Computed values

With r²SCAN, we obtain for the Be–F complex (Be(Ga)–F(i)) in wurtzite GaN in No. 186 (charge 0, C1 symmetry, atom: the defect's F, with 1 N and 1 Be as neighbours) an Einstein frequency along the stiffest axis (all other atoms fixed) of 585 1/cm, a single-atom vibrational frequency along the axis of intermediate stiffness with all other atoms frozen of 299 1/cm and an Einstein wavenumber along the softest principal axis (all other atoms fixed) of 194 1/cm. With rev-vdW-DF2, we obtain for the band of the symmetric Zn-O stretch of O bonded to Al and two Zn (one mode per cell) at the reacting site after the step AlMe2* → AlMe* + Me* (earlier: AlMe3 monomer dissociates at its bond to Me) on clean amorphous InGaZnO4 surface (1.2 nm² supercell) (remark: not checked against measurements; one small patch, and a learned potential made the glass; the product may have lower forms; less sure, as it couples to atoms that were held) a surface-normal component of the infrared intensity per cell of 5.5 km/mol. With rev-vdW-DF2, we obtain for the band of the symmetric C-H stretch of CH3 bonded to N (2 modes per cell) at the reacting site after the step SiMe2(NMe2)2 → SiMe2(NMe2)* + NMe2* on Al2O3(0001) (α phase, bare surface) (1.4 nm² supercell) (remark: other bonds also changed, which the equation doesn't show; the product may have lower forms) a mean length of the bonds involved in the stretch of 1.103 Å. With LAK on r2SCAN geometries, we obtain for an O atom (bonded to 3 In at 2.03 to 2.10 Å) in non-crystalline In-Ga oxide of metal composition In:Ga = 2:1 (quenched, defect-free, sample ID 4) (remark: such values missed their lab check; a learned potential made the glass) an oxygen-17 quadrupolar coupling C_Q of 4.63 MHz. With r2SCAN+rVV10, we obtain for the reaction AsCl3(g) → AsCl2* + Cl* (dissociative adsorption; AsCl2 goes to the Ge rest atom and Cl to the Ge adatom) at an adatom and the nearest rest atom (bare Ge and bare Ge) on 2×2 adatom structure of clean Ge(111) (surface cell area 1.66 nm²) (remark: this method missed its lab check on barriers; no saddle was found; the barrier from the intact adsorbed state is unknown) an E_a from the start of the path of 0.00 eV. Calculations on an MFM capacitor at 0 V (ferroelectric: Pca21 Hf0.5Zr0.5O2 (111), both electrodes: Rh (111)) (6 cation planes thick, ordered alloy, fcc Rh strained to fit the film, abrupt single-domain model, polarization counted from cubic fluorite, with 1/2 O added and 1/2 H added for each outermost cation at its top interface, polarized toward the top interface) with RPBE on r2SCAN+rVV10 geometries (remark: the same calculation in HSE06 missed its lab check) yield an electron SBH at the interface on the tail side of the polarization vector of 1.93 eV, an n-type SBH (polarization into the interface) of 2.30 eV, a φ_Bp at the interface where P points from the electrode into the film of 2.21 eV and a hole Schottky barrier height with polarization pointing toward the interface of 1.84 eV. Calculations on the gas-phase reaction RuCl3F + HF → RuCl2F2 + HCl with ωB97X-D3(BJ) yield a newly formed Ru–F bond distance in product 1 of 1.84 Å, a Ru-F Mayer BO (bond formed, product 1) of 0.85, a q_Hirshfeld(Ru) in product 1 of 0.78 e, a d(H–Cl) of the new bond in the second product of 1.28 Å and a MBO(H–Cl) for the new bond in the second product of 0.99. With DFT-LDA, we obtain for Sc- and H-doped o-ZrO2 (Pca2₁), Sc on 6.25% of cation sites and H on 3.12% of anion sites (zero stress, single Zr30Sc2O62H2 SQS, homogeneous polarization switching via Pbcm, O ions crossing the cation planes) (remark: not checked against measurements) an energy barrier to polarisation reversal, ΔE_b of 124.7 meV per formula unit, an energy of the switched state relative to the initial state, with the dopant sites unchanged of -0.1 meV per formula unit and a spontaneous polarization P_s (half the switched charge along c) of 65.2 μC/cm².